DFT results

Within r2SCAN, K2Al2Sb2O7 (P-3m1) is found to have a K 3p electron count per atom (filled states) of 6.0, a potassium 3p band centre (filled states only, valence band top at zero) of -11.67 eV, an Al 3p electron count per atom (filled states) of 0.7, an aluminum 3p band centre (filled states only, valence band top at zero) of -3.05 eV, a Sb 5s electron count per atom (filled states) of 1.4 and an antimony 5s band centre (filled states only, valence band top at zero) of -5.68 eV.